Simulation summary

HSE06 ΔSCF on r²SCAN+rVV10 geometries run on monoclinic HfO₂(001) after amination, with bridge-bonded NH₂ at 3.8 nm⁻² and bridge-bonded OH at 3.8 nm⁻², C atom (bonded to 2 O, and to O of the surface) of intact adsorbed CO2, coverage 0.95 per nm² (remark: not checked against measurements; the surface is metastable, as it has a lower form; at best metastable, as a reacted form is lower; less sure, as electrons probably drifted into a level that the hole pulls down) finished: C 1s binding energy shift relative to C bonded to 2 O in gas-phase CO₂ = -4.05 eV
HSE06 ΔSCF on r²SCAN+rVV10 geometries run on am-Al₂O₃ with a surface OH concentration of 7.2 per nm², C atom (bonded to 3 H and C; one of 6 alike) of intact adsorbed W(NtBu)2(NMe2)2, coverage 0.45 per nm² (remark: not checked against measurements; one small patch, and a learned potential made the glass; the surface is metastable, as it has a lower form; at best metastable, as a reacted form is lower) finished: core-level C 1s binding-energy shift (relative to C bonded to 3 H and C in gaseous W(NtBu)2(NMe2)2) = 0.06 eV
HSE06 ΔSCF on r²SCAN+rVV10 geometries run on α-cristobalite SiO₂(101) surface with 4.9 single silanol groups per nm², C atom (in C10H18HfNO; bonded to 3 H and C; one of 2 alike) of the adsorbed product of the step O-Hf(C5H5)(NMe2)2* + iPrOH → O-Hf(C5H5)(NMe2)(OiPr)* + HNMe2 (earlier: HfCp(NMe2)3 binds at O-H and loses NMe2 as HNMe2), coverage 0.61 per nm² (remark: not checked against measurements; the product may have lower forms) finished: C 1s chemical shift with respect to C bonded to 3 H and C in isopropyl alcohol vapor, averaged over 2 atoms = -0.61 eV
r²SCAN ΔSCF on r²SCAN+rVV10 geometries run on Si0.5Ge0.5(100)-(2×1), with one Cl on each dimer atom, C atom (in C5H5; bonded to H and 2 C; one of 3 alike) of reacted MgCp2 (turned into C10H10ClMg (with Cl from the slab, on Cl and Si)), coverage 0.82 per nm² (remark: not checked against measurements; one random arrangement of the alloy; other products may be lower; less sure, as electrons probably drifted into a level that the hole pulls down) finished: C 1s CLS (zero at C attached to H, 2 C and Mg in gas-phase Mg(Cp)2) = -0.27 eV, final-state part of the C 1s XPS binding-energy shift relative to C bonded to H, 2 C and Mg in isolated MgCp2 = -1.94 eV
r²SCAN ΔSCF on r²SCAN+rVV10 geometries run on AlN(0001) surface with 3/4 of the topmost Al atoms terminated by OH and the remaining 1/4 by H₂O, C atom (bonded to 3 H and N; one of 8 alike) of intact adsorbed Hf(NMe2)4, coverage 1.00 per nm² (remark: not checked against measurements; the slab has an unscreened polarization field; the surface is metastable, as it has a lower form; at best metastable, as a reacted form is lower) finished: core-level shift of C 1s, referenced to C bonded to 3 H and N in isolated Hf(NMe2)4, mean of 8 such atoms = -0.64 eV, initial state contribution to the C 1s XPS shift relative to C bonded to 3 H and N in Hf(NMe2)4 vapour, mean of 8 such atoms = 0.31 eV, final-state effect on the carbon 1s binding-energy shift relative to carbon bonded to 3 H and N in gas-phase Hf(NMe2)4, averaged over 8 such sites = -0.95 eV
r²SCAN ΔSCF on r²SCAN+rVV10 geometries run on Ta(110) (clean surface), C atom (in C2H5Al; bonded to 2 H and Al, and to 2 Ta of the surface) of reacted AlMe2Cl (split into C2H5Al (on Ta), H (on Ta) and Cl (on Ta)), coverage 0.81 per nm² (remark: not checked against measurements; other products may be lower) finished: vacuum-referenced C 1s BE shift (adsorbate-free substrate's work function added) from the vapor-phase Me2AlCl value for C with bonds to 3 H and Al = -1.87 eV, initial-state part of the C 1s shift (relative to C bonded to 3 H and Al in gaseous AlMe2Cl, after adding the adsorbate-free surface's work function) = 1.91 eV, final-state (screening) part of the C 1s shift (relative to C bonded to 3 H and Al in gaseous AlMe2Cl, after adding the adsorbate-free surface's work function) = -3.78 eV
r²SCAN ΔSCF on r²SCAN+rVV10 geometries run on fluorinated wurtzite ZnO(10-10), with 11.9 F per nm², C atom (bonded to 3 H and O) of intact adsorbed MeOH, coverage 0.75 per nm² (remark: not checked against measurements; the surface is metastable, as it has a lower form) finished: C 1s XPS chemical shift from C bound to 3 H and one O in gaseous methanol = 0.02 eV, initial-state part of the C 1s shift (relative to C bonded to 3 H and O in gaseous MeOH) = 1.28 eV, final-state (screening) part of the C 1s shift (relative to C bonded to 3 H and O in gaseous MeOH) = -1.26 eV
PBEsol ΔSCF on r²SCAN+rVV10 geometries run on Ir(111) with one fcc-bound O atom per four top-layer Ir atoms (2×2 periodicity), C atom (bonded to 3 H and C) of intact adsorbed EtCOOH, coverage 0.98 per nm² (remark: not checked against measurements; at best metastable, as a reacted form is lower; the hole is probably overscreened in this small cell) finished: C 1s CLS (reference: C bonded to 3 H and C in gas-phase C2H5CO2H, work function φ of the adsorbate-free surface added) = -0.46 eV
PBEsol ΔSCF on HSE06 geometries run on SiO₂ on the basal planes of 4H-SiC, C atom (bonded to 3 Si at 1.77 to 1.79 Å; 2.4 Å from the defect's centre; 1.0 Å into the 4H-SiC from the interface at the Si face (0001) of 4H-SiC) at a Si vacancy with added 2 H (charge -2; 3.4 Å into the 4H-SiC from the interface at the Si face (0001) of 4H-SiC) in a stack (remark: atoms' shifts narrowly missed their lab check; one small model of the interface) finished: C 1s core-level shift relative to the same atom in the defect-free structure = -2.51 eV, C 1s core-level shift in the initial-state approximation, with respect to the same atom in the absence of the defect = -2.47 eV, final-state (screening) contribution to the C 1s binding energy shift relative to the same atom in the defect-free structure = -0.04 eV
r²SCAN ΔSCF on r²SCAN+rVV10 geometries run on clean bixbyite Y₂O₃(111) surface, C atom (in C3H9Si; bonded to 3 H and Si; one of 2 alike) of reacted SiMe3Cl (split into C3H9Si (on O and Y) and Cl (on Y)), coverage 0.52 per nm² (remark: not checked against measurements; other products may be lower) finished: C 1s binding energy minus that of C bonded to 3 H and one Si in Si(CH3)3Cl gas = -1.25 eV, initial-state part of the C 1s shift relative to C bonded to 3 H and Si in gaseous SiMe3Cl = -0.32 eV, screening part of the carbon 1s chemical shift, ref. C bound to 3 H and Si in gaseous TMCS = -0.93 eV
RPBE ΔSCF on r²SCAN+rVV10 geometries run on Mo(110) (clean surface), C atom (in C2H6Al; bonded to 3 H and Al) of the adsorbed product of the step AlHMe2 → AlMe2* + H*, coverage 0.89 per nm² (remark: not checked against measurements; the product may have lower forms) finished: core-level C 1s binding-energy shift (relative to C bonded to 3 H and Al in gaseous AlHMe2, after adding the adsorbate-free surface's work function) = -1.80 eV
PBEsol ΔSCF on r²SCAN+rVV10 geometries run on bare Pt(111), C atom (in C2H5; bonded to 3 H and C; one of 2 alike) of reacted AlEt3 (split into C2H5Al (on Pt) and 2 × C2H5 (on Pt)), coverage 0.94 per nm² (remark: not checked against measurements; other products may be lower) finished: core-level C 1s binding-energy shift (relative to C bonded to 3 H and C in gaseous AlEt3, after adding the adsorbate-free surface's work function) = -0.91 eV
r²SCAN ΔSCF on r²SCAN+rVV10 geometries run on bare monoclinic ZrO2(-111), C atom (bonded to 3 H and N; C-N 1.45 Å; one of 7 alike) of intact adsorbed Hf(NMe2)4, coverage 0.75 per nm² (remark: not checked against measurements) finished: core-level shift of C 1s, referenced to C bonded to 3 H and N in isolated Hf(NMe2)4, mean of 8 such atoms = -0.57 eV, initial state contribution to the C 1s XPS shift relative to C bonded to 3 H and N in Hf(NMe2)4 vapour, mean of 8 such atoms = 0.38 eV, final-state effect on the carbon 1s binding-energy shift relative to carbon bonded to 3 H and N in gas-phase Hf(NMe2)4, averaged over 8 such sites = -0.95 eV
RPBE ΔSCF on r²SCAN+rVV10 geometries run on bare Cu(111), C atom (bonded to 2 C, and to 3 Cu of the surface; one of 2 alike) of intact adsorbed 3-hexyne, coverage 0.67 per nm² (remark: not checked against measurements) finished: core-level C 1s binding-energy shift (relative to C bonded to 2 C in gaseous hexyne, after adding the adsorbate-free surface's work function) = -1.36 eV
PBEsol ΔSCF on r²SCAN+rVV10 geometries run on Ru(0001) (clean surface), C atom (in C6H18N3Si; bonded to 3 H and N; C-N 1.45 Å) of reacted SiH(NMe2)3 (split into C6H18N3Si (on Ru) and H (on Ru)), coverage 0.99 per nm² (remark: not checked against measurements; other products may be lower; the hole is probably overscreened in this small cell) finished: work-function-corrected C 1s BE shift (adsorbate-free surface Φ added) relative to C coordinated to 3 H and one N in tris(dimethylamino)silane (TDMAS) vapor = -0.53 eV
PBEsol ΔSCF on r²SCAN+rVV10 geometries run on bare Cu2O(111), C atom (bonded to 3 H and C) of intact adsorbed acetic acid, coverage 0.81 per nm² (remark: not checked against measurements; another termination may be more stable; the surface is metastable, as it has a lower form; includes a rearrangement of the slab; less sure, as electrons probably drifted into a level that the hole pulls down) finished: C 1s binding energy shift relative to C bonded to 3 H and C in gas-phase AcOH = -0.48 eV
PBEsol ΔSCF on r²SCAN+rVV10 geometries run on bare anatase-phase TiO₂ (101) substrate, C atom (bonded to 3 H and C; one of 4 alike) of intact adsorbed SiH3(NiPr2), coverage 0.86 per nm² (remark: not checked against measurements) finished: C 1s binding energy shift relative to C bonded to 3 H and C in gas-phase SiH₃(NiPr₂) = -0.25 eV
PBEsol ΔSCF on r²SCAN+rVV10 geometries run on F/Si(100)-(2×1) (1 ML, one F per dimer atom), C atom (in C4F5; bonded to 2 F and C; C-F 1.31 Å, C-C 1.33 Å) of reacted hexafluorobutadiene (split into C4F5 (on Si) and F (on Si)), coverage 0.85 per nm² (remark: not checked against measurements; other products may be lower) finished: C 1s binding energy shift relative to C bonded to 2 F and C in gas-phase C₄F₆ = -1.24 eV